[r2SCAN with HSE06 band edges] cubic ZrOS, nitrogen incorporated on the oxygen sublattice (NO): zero phonon line (electron capture at charge 0) = 2.74 eV, relaxation energy (electron capture at charge 0) = 0.58 eV, mean phonon energy (electron capture at charge 0) = 39 meV, lower bound on the Huang Rhys factor (electron capture at charge 0) = 14.9, classical barrier to nonradiative capture (electron capture at charge 0) = 2.03 eV, emission peak if radiative (electron capture at charge 0) = 2.16 eV